Calculated properties

Q: What does r2SCAN on HSE06 geometries give for a defect pair of an interstitial H atom and the B vacancy in hexagonal boron nitride (at the measured lattice, charge 0, spin 1, about C2v symmetry, nucleus: B with 3 N at 1.40 to 1.45 Å, 1.4 Å from the atom with the most spin, mean of 2 alike, the higher in isotropic coupling's size of 2 such)?
A: The quadrupole coupling eQVzz/h of ¹¹B is 3.51 MHz and the net spin on the atom (in its Voronoi cell) is 0.001 electrons.